First-principles data

LDA run on TlAlPo2 (space group I4/mcm), (101) surface, 5.4 Å film finished: surface formation energy = 0.3 J m⁻²
MACE-MPA-0 (machine-learned potential) run on trigonal CoFe2 (11-20) surface (space group P-3m1), film 7.9 angstroms in thickness finished: surface formation energy = 2.5 J m⁻²
r2SCAN+D3(BJ)-ATM run on CdHg2Se2Te (space group Cmc21), (100) surface, 13.2 Å film (remark: doubtful: it includes the strain energy of another functional's geometry) finished: surface formation energy = 0.2 J m⁻²
PET-OMat-S (machine-learned potential) run on tetragonal NiGe (001) surface (space group P4/nmm), film 19.2 angstroms in thickness finished: surface formation energy = 1.0 J m⁻²
r2SCAN+D3(BJ)-ATM run on Nb3V5 (space group Cmmm), (100) surface, 7.8 Å film finished: surface formation energy = 2.8 J m⁻²
SCAN+rVV10 run on hexagonal IrRu5 (10-10) surface (space group P-62m), film 8.1 angstroms in thickness (remark: doubtful: it includes the strain energy of another functional's geometry) finished: surface formation energy = 4.0 J m⁻²
r2SCAN+SOC run on tetragonal InZnLa2 (110) surface (space group P4/mmm), film 8.0 angstroms in thickness finished: surface formation energy = 0.8 J m⁻²
HSE12s run on tetragonal FeScSi (100) surface (space group P4/nmm), film 5.8 angstroms in thickness (remark: doubtful: it includes the strain energy of another functional's geometry) finished: surface formation energy = 2.3 J m⁻²
PBEsol+SOC run on CeNbO4 (space group I41/a), (001) surface, 5.6 Å film finished: surface formation energy = 0.7 J m⁻²
optB88-vdW run on tetragonal Ru4Y5Ca (101) surface (space group P4/mmm), film 10.0 angstroms in thickness (remark: doubtful: it includes the strain energy of another functional's geometry) finished: surface formation energy = 1.7 J m⁻²
N12 run on orthorhombic HgCd2S3 (100) surface (space group Cmc2_1), film 6.2 angstroms in thickness (remark: doubtful: it includes the strain energy of another functional's geometry) finished: surface formation energy = 0.3 J m⁻²
GGA-PBEsol run on orthorhombic ZnAu4Ge (010) surface (space group Fddd), film 8.9 angstroms in thickness finished: surface formation energy = 1.0 J m⁻²
LDA run on hexagonal Ru2Mo (0001) surface (space group P6_3/mmc), film 13.0 angstroms in thickness finished: surface formation energy = 2.6 J m⁻²
r²SCAN run on tetragonal GaNb4Ge (101) surface (space group P4/mcc), film 4.0 angstroms in thickness finished: surface formation energy = 2.0 J m⁻²
r2SCAN+rVV10 run on Ti2TaNi (space group P4/mmm), (110) surface, 8.4 Å film (remark: doubtful: it includes the strain energy of another functional's geometry) finished: surface formation energy = 2.4 J m⁻²
AM05 run on rhombohedral InPt2Ba (11-20) surface (space group R-3m), film 9.3 angstroms in thickness (remark: doubtful: it includes the strain energy of another functional's geometry) finished: surface formation energy = 1.0 J m⁻²
HSE12s run on Rh5Zn (space group P4/mmm), (101) surface, 5.2 Å film (remark: doubtful: it includes the strain energy of another functional's geometry) finished: surface formation energy = 2.3 J m⁻²
r²SCAN run on tetragonal Pt5Fe4 (110) surface (space group I4/mmm), film 22.7 angstroms in thickness finished: surface formation energy = 2.3 J m⁻²
r²SCAN run on monoclinic Zn4AgNi (100) surface (space group C2/m), film 8.6 angstroms in thickness finished: surface formation energy = 1.0 J m⁻²
PET-OMAD-S (machine-learned potential) run on monoclinic Cd5S2Se2Te (010) surface (space group Cm), film 8.6 angstroms in thickness finished: surface formation energy = 0.3 J m⁻²
HSEsol run on Hf2ZrNbN4 (space group I-4m2), (100) surface, 9.0 Å film (remark: doubtful: it includes the strain energy of another functional's geometry) finished: surface formation energy = 1.8 J m⁻²
HSE run on cubic InTa4Se4S4 (001) surface (space group F-43m), film 5.2 angstroms in thickness (remark: doubtful: it includes the strain energy of another functional's geometry) finished: surface formation energy = 0.4 J m⁻²
HISS run on orthorhombic Na2K3I5 (010) surface (space group Immm), film 13.7 angstroms in thickness (remark: doubtful: it includes the strain energy of another functional's geometry) finished: surface formation energy = 0.1 J m⁻²
r2SCAN+D3(BJ)-ATM+SOC run on HfTa4Nb5 (space group P4/mmm), (101) surface, 12.9 Å film (remark: doubtful: it includes the strain energy of another functional's geometry) finished: surface formation energy = 2.7 J m⁻²
mBEEF run on orthorhombic Pt5Mo (010) surface (space group Cmmm), film 5.9 angstroms in thickness (remark: doubtful: it includes the strain energy of another functional's geometry) finished: surface formation energy = 1.7 J m⁻²
HSE run on tetragonal AuPt4 (100) surface (space group I4/m), film 9.4 angstroms in thickness (remark: doubtful: it includes the strain energy of another functional's geometry) finished: surface formation energy = 1.8 J m⁻²
GGA-PBEsol run on C54 Al2Ru (100) surface, film 3.5 angstroms in thickness finished: surface formation energy = 2.4 J m⁻²
GGA-PBEsol run on SrZnGa (space group Imm2), (100) surface, 9.2 Å film finished: surface formation energy = 0.9 J m⁻²
PET-OMAD-S (machine-learned potential) run on tetragonal MgSO4 (100) surface (space group I-4), film 10.4 angstroms in thickness finished: surface formation energy = 0.4 J m⁻²
GGA-PBEsol run on rhombohedral Al7Ta6 (10-11) surface (space group R-3m), film 13.1 angstroms in thickness finished: surface formation energy = 2.2 J m⁻²
HSE run on monoclinic Zn2Ca3Sr4 (010) surface (space group C2/m), film 8.5 angstroms in thickness (remark: doubtful: it includes the strain energy of another functional's geometry) finished: surface formation energy = 0.5 J m⁻²
r²SCAN run on monoclinic InPt2SrSb (010) surface (space group P2_1/m), film 9.0 angstroms in thickness finished: surface formation energy = 0.8 J m⁻²